First-principles data

At the r2SCAN meta-GGA level, the (10-11) surface of Ti6Co7 [R-3m] (8.1 Å film) (remark: doubtful) shows a magnetic moment per atom of 0.3 μ_B/atom.